Calculated properties

When Sc3Ni2Si4 (C2/m) is calculated with DFT (r2SCAN), the mean distance from the Ni site to its 3 nearest neighbours is 2.270 Å.